First-principles data

Calculations on Ca2Co3Si4 [Ibam] with PBE yield a highest spin magnetic moment among all atomic sites of 0.000 μB.
Calculations on chalcopyrite lithium indium telluride with r2SCAN yield an average electron effective mass of 0.25 m0.
With PBEsol, we obtain for VZr [Pm-3m] (uniaxial strain ε = +1.2% along [001]) a net spin moment of 0.00 μB/atom.
Calculations on ZrSiC2 [P63mc] with PBEsol yield an average electron effective mass of 0.45 m0.
With PBEsol, we obtain for ZrNbCN [R3m] a D(E) averaged from about 0.2 eV below to about 0.2 eV above EF of 0.330 states/eV per atom and a Fermi-surface average of vF of 6.795 10⁵ m/s.
Calculations on YSc2Al2N5 [Imm2] with LDA yield a lowest optical phonon frequency at Γ (imaginary shown as negative) of -182.7 cm^-1.
Calculations on Hg2SSe [P3m1] with PBEsol yield an average volume per atom of 27.3 A^3/atom.
Calculations on ordered W0.8Mo0.2N [P-6m2] with PET-OMAD-S (machine-learned potential) yield a lowest optical phonon frequency at Γ (imaginary shown as negative) of 50.41 cm^-1.